Task: estimate the DFT (PBE) result for a neutral hydrogen interstitial in GaInO3 (R32) (40-atom cell).
Answer: max. displacement of host atoms 0.242 Å

Task: estimate the DFT (PBE) result for the (11-20) surface of Ti2InC (P63/mmc) (7.8 Å film).
Answer: specific surface energy 2.18 J m⁻²

Task: estimate the DFT (PBE) result for W6C5(010) (C2/m) (13.7 Å film).
Answer: work function 4.63 eV

Q: What does PET-OMat-S (machine-learned potential) give for Zn2Cu3 (Immm)?
A: The volume per atom is 12.7 Å³/atom.

Task: estimate the DFT (PBE) result for arsenic replacing antimony in La5Sb3 (P63/mcm) (1 in 12).
Answer: energy of substitution -0.14 eV

Q: What does DFT (PBE) give for olivine-type lithium iron arsenate (remark: not the ground state)?
A: The volume per atom is 11.5 Å³/atom.

Task: estimate the DFT (PBEsol) result for ZrHf5N6 (P2/m).
Answer: lattice parameter a 5.515 Å, b-axis lattice constant 3.180 Å and c 7.801 Å

Q: What does DFT (PBE) give for cobalt replacing iron in alpha-bismuth ferrite (1 in 6)?
A: The cell spin magnetic moment is 1 μB and the largest atomic spin magnetic moment is 3.696 μB.

Task: estimate the DFT (PBEsol) result for aluminum tantalate(100) (C2/m) (17.4 Å film).
Answer: specific surface energy 1.57 J m⁻²

Task: estimate the vdW-DF2 result for the (11-20) surface of Zn2STe (P3m1) (8.1 Å film).
Answer: computed bandgap 1.58 eV
As measured, bulk ZnS0.5Te0.5 (alloy) has a band gap of 2.36 eV.

Task: estimate the DFT-LDA result for IrTiSi(010) (Pnma) (5.8 Å film).
Answer: computed bandgap 0.00 eV

Task: estimate the DFT-LDA result for a neutral lead-site vacancy in SnPbO2 (P4mm) (32-atom cell).
Answer: computed largest spacing between adjacent energy levels near the Fermi level 0.922 eV and computed electronic gap between occupied and empty levels 0.000 eV

Q: What does SevenNet-l3i5 (machine-learned potential) give for GaAlIn2P4(010) (Cm) (4.0 Å film)?
A: The specific surface energy is 0.56 J m⁻².

Task: estimate the r2SCAN meta-GGA result for CsRbGe2Cl6 (Pm).
Answer: ΔE_mix vs. P21/m RbGeCl3 and P21/m CsGeCl3 2.138 meV/atom

Q: What does r2SCAN meta-GGA give for zinc replacing silicon (site 2 of 4) in Pt3TiSi4 (Pm) (1 in 16)?
A: The mean density of states in a window of roughly ±0.4 eV centred on E_F is 0.424 states/eV per atom.

Q: What does vdW-DF give for the (010) surface of TiVO4 (Cmmm) (13.0 Å film)?
A: The computed bandgap is 0.00 eV.

Q: What does optB88-vdW give for a neutral Ni vacancy (6-fold site) in ZrNi5 (F-43m) (24-atom cell)?
A: The cell spin magnetic moment is 0.004 μB and the largest atomic spin magnetic moment is 0.002 μB.

Q: What does PET-MAD-S 1.6 (machine-learned potential) give for fluorine replacing carbon in Nb2TaCN2 (P3m1) (1 in 4)?
A: The energy of substitution is -1.47 eV.

Q: What does PET-OMat-S (machine-learned potential) give for WCrTi4N6 (C2/m)?
A: The bulk elastic modulus is 259 GPa.

Q: What does PET-OMat-S (machine-learned potential) give for VZr2C3 (Immm)?
A: The volume per atom is 11.7 Å³/atom.

Q: What does DFT-LDA give for ScSbSe2Te (R3m)?
A: The volume per atom is 25.7 Å³/atom.

Task: estimate the SevenNet-0 (machine-learned potential) result for L12 Pd3La.
Answer: heat of formation -0.79 eV atom⁻¹

Q: What does r2SCAN meta-GGA give for germanium replacing aluminum (site 3 of 3) in zirconium trialuminide (C2/m) (1 in 24)?
A: The mean density of states in a window of roughly ±0.4 eV centred on E_F is 0.252 states/eV per atom.

Q: What does revPBE+D3 give for zinc-blende aluminum antimonide(110) (13.1 Å film)?
A: The IP is 4.77 eV.
In the lab, it shows an ionisation energy of 5.22 eV (single crystal, (110) face, 2e+17 carriers per cm³, 300 K, p-type, photoemission threshold).